Simulation summary

r2SCAN run on RbSnI3 (space group Pm-3m) finished: ΔH_f = -0.98 eV per atom
PBE run on triclinic LaCoNi₃B₄ (space group P1̄) finished: ΔH_f = -0.40 eV per atom
r2SCAN run on cubic Li₂AlB (space group F4̄3m) finished: ΔH_f = 0.06 eV per atom
PBE run on NaCl-type TbSb finished: ΔH_f = -1.16 eV per atom